{"compound": "β-Si3N4", "system": "Re incorporated on the Si sublattice", "method": "DD-RSH-CAM", "closest rhenium–nitrogen distance, charge state -3 [Å]": 1.66, "Re displacement from the ideal lattice site, charge state -3 [Å]": 0.87}
{"compound": "initially adsorbate-free Mo(110) slab with H added at an areal density of 7.2 nm⁻²", "system": "recoil ejection of MoH from the surface, MoH incl. shared ligands, outward surface-normal recoil of 8.089 eV (one trajectory), 10 Mo-Mo, 1 Mo-H, 2 H-Mo surface bonds, Mo 1.11 Å below the top atom, 0.84 nm² cell, 0 K, fragment: kicked atoms plus attached ligands, detached ones removed", "method": "r2SCAN molecular dynamics", "backward pull on the departing fragment at 145.93 fs [eV/Å]": 0.31, "backward pull on the departing fragment at 196.18 fs [eV/Å]": 0.17}